B3LYP-D4/C-PCM run on intermediate in the aqueous cleavage of the Si-Br bond of Si(SiH3)3-Br (a cluster model of silicon after a halogen's etch) by water (helped by NH4⁺), 3 further explicit waters, etchant at 1 mol/L, associative path; at this point: adduct finished: r(Si–Br_leaving) = 2.807 Å, silicon–oxygen distance in the new bond = 1.887 Å, angle of the new bond relative to the bond to the leaving group = 178 degrees
B3LYP-D4/C-PCM run on the first transition state in the aqueous cleavage of the Si-Br bond of Si(SiH3)3-Br (a cluster model of silicon after a halogen's etch) by HF, 2 further explicit waters, etchant at 1 mol/L, associative path; at this point: Si-F forms and H transfer finished: r(Si–Br_leaving) = 2.435 Å, imaginary-mode frequency ν_i (magnitude) = 198 cm⁻¹, forming Si–F bond distance = 2.285 Å, bond angle between the attacking and departing groups = 178 degrees
B3LYP-D4/C-PCM run on second transition state in the aqueous cleavage of the Si-Br bond of SiH(SiH3)2-Br (a cluster model of silicon after a halogen's etch) by water (helped by HF), 3 further explicit waters, etchant at 1 mol/L, associative path; at this point: Si-Br breaks and 2 H transfers finished: r(Si–Br_leaving) = 2.990 Å, imaginary-mode frequency ν_i (magnitude) = 404 cm⁻¹
ωB97X-D3(BJ) run on the transition state of the gas-phase ligand exchange MoO2Br2 + SiH(CH3)3 → MoH(O)2Br + SiBr(CH3)3, singlet path finished: forming Si–Br bond length = 2.66 Å, Mayer bond index for the forming Si-Br bond = 0.46
ωB97X-D3(BJ) run on gaseous SiBr2, name: dibromosilylene finished: Si(center)–Br(ligand) distance = 2.234 Å, θ(Br–Si–Br) = 101 degrees